## A15 InNb3, vanadium substitutional on indium, 1 in 8
GGA-PBEsol results
average DOS within approximately ±0.4 eV of the Fermi level: 1.184 states/eV per atom